Simulation summary

aqueous cleavage of the B-O bond of [B(OH)F2-OSiH3]⁻ (a cluster model of borosilicate glass) by water, 3 further explicit waters, in pure water, dissociative path
functional: ωB97M-V/C-PCM//B3LYP-D4
remark: this method missed its lab check; no saddle was found, so a constrained structure stands in for it
Gibbs energy of the first transition state relative to the separated reactants (B-O breaks, 25 °C): 104.8 kJ/mol

aqueous cleavage of the Si-O bond of Si(OH)-O at a corner of the cube Si8O12, whose other corners bear H (a cluster model of SiO2) by HF, 1 M etchant, 3 more waters treated explicitly, associative channel
functional: LC-ωPBE-D3(BJ)/SMD//B3LYP-D4
remark: this method missed its lab check; in ωB97M-V/SMD it lies below a neighboring minimum, so is no barrier from that side
Gibbs energy of activation Δ‡G for TS1 measured from the isolated reactants (formation of the Si-F bond, 25 °C): 26.5 kJ mol⁻¹

aqueous oxidation of the Si-Si bond of Si(OSiH3)2(SiH3)-SiH3 (a cluster model of silicon under its native oxide) by H2O2, stepwise oxidation mechanism, 3 additional explicit waters, etchant concentration 1 mol/L
functional: PBE0-D3(BJ)/SMD//B3LYP-D4
remark: this method missed its lab check; in ωB97M-V/SMD it lies below a neighboring minimum, so is no barrier from that side
ΔG‡(TS1) vs. separated reactants (Si–O formation + H transfer, 25 °C): 65.8 kJ mol⁻¹

oxidation of the Si–H bond in the silicon cluster model Si(SiH3)2F–H by HO2⁻ in aqueous solution, stepwise oxidation mechanism, 3 additional explicit waters, etchant concentration 1 mol/L
functional: DLPNO-CCSD(T)/CBS//B3LYP-D4 plus ωB97M-V/SMD solvation
remark: this method missed its lab check; no saddle was found, so a constrained structure stands in for it
Gibbs energy of activation Δ‡G for TS1 measured from the isolated reactants (formation of the Si-O bond, 25 °C): 18.8 kJ mol⁻¹

aqueous cleavage of the Ge-Ge bond of GeH3-GeH3 (a cluster model of germanium) by HF2⁻, direct reaction in 1 M etchant without forming an adduct, 3 extra explicit solvent waters
functional: LC-ωPBE-D3(BJ)/SMD//B3LYP-D4
remark: this method missed its lab check; no saddle was found, so a constrained structure stands in for it
Gibbs energy at 25 °C of transition state 1 (Ge–F formation with Ge–Ge scission) with respect to the infinitely separated reactants: 165.0 kJ mol⁻¹

aqueous cleavage of the Si-O bond of Si(OH)3-OAs(OH)2 (a cluster model of arsenic-doped oxide) by water (helped by H3PO4), 1 M etchant, 3 more waters treated explicitly, associative channel
functional: ωB97M-V/SMD//B3LYP-D4
remark: this method missed its lab check; in ωB97M-V/SMD it lies below a neighboring minimum, so is no barrier from that side
Gibbs energy of activation Δ‡G for TS1 measured from the isolated reactants (formation of the Si-O bond, 25 °C): 55.9 kJ mol⁻¹

hydrolytic cleavage of the Si–H bond in SiH(SiH3)2-H (a cluster representing silicon) in liquid water, microsolvated by 3 additional waters, in pure water, associative channel
functional: ωB97M-V/SMD//B3LYP-D4
remark: this method missed its lab check; in ωB97M-V/SMD it lies below a neighboring minimum, so is no barrier from that side
ΔG(separated reactants → TS1) for Si-O formation with 2 H transfers at 25 °C: 123.1 kJ mol⁻¹

aqueous cleavage of the Sb-O bond of Sb(OH)2-OSb(OH)2 (a cluster model of the native oxide of a III-V compound of Sb) by HF, 1 M etchant, 3 more waters treated explicitly, associative channel
functional: r2SCAN-D4/SMD//B3LYP-D4
remark: this method missed its lab check; in ωB97M-V/SMD it lies below a neighboring minimum, so is no barrier from that side
ΔG(separated reactants → TS1) for Sb-F formation with 2 H transfers at 25 °C: 14.7 kJ mol⁻¹

the aqueous cleavage of the Ge-Si bond of GeH(GeH3)2-SiH3 (a cluster model of SiGe) by HF2⁻, 3 further explicit waters, etchant at 1 mol/L, direct path with no adduct
functional: ωB97M-V/SMD//B3LYP-D4
remark: this method missed its lab check; no saddle was found, so a constrained structure stands in for it
free energy of TS1 (forming Ge-F, breaking Ge-Si) relative to isolated reactants at 25 °C: 175.5 kJ mol⁻¹

HF2⁻-mediated Ge–Ge scission of Ge(GeH3)(SiH3)(OH)-GeH3 (a cluster representing SiGe) in aqueous medium, direct reaction in 1 M etchant without forming an adduct, 3 extra explicit solvent waters
functional: ωB97M-V/SMD//B3LYP-D4
remark: this method missed its lab check; no saddle was found, so a constrained structure stands in for it
Gibbs energy at 25 °C of transition state 1 (Ge–F formation with Ge–Ge scission) with respect to the infinitely separated reactants: 121.5 kJ mol⁻¹

aqueous cleavage of the Si-O bond of SiH-O at a corner of the cage Si4O6, whose other corners bear H (a cluster model of hydrogen silsesquioxane) by water, microsolvated by 3 additional waters, in pure water, associative channel
functional: ωB97M-V/C-PCM//B3LYP-D4
remark: this method missed its lab check; no saddle was found, so a constrained structure stands in for it
Gibbs energy of activation Δ‡G for TS1 measured from the isolated reactants (formation of the Si-O bond, 25 °C): 38.7 kJ mol⁻¹

Ge–Si bond oxidation in GeH(SiH3)F-SiH3 (SiGe cluster model) by aqueous H2O2, stepwise oxidation mechanism, 3 additional explicit waters, etchant concentration 1 mol/L
functional: r2SCAN-D4/SMD//B3LYP-D4
remark: this method missed its lab check; in ωB97M-V/SMD it lies below a neighboring minimum, so is no barrier from that side
ΔG(separated reactants → TS1) for Si-O formation with 2 H transfers at 25 °C: 57.8 kJ mol⁻¹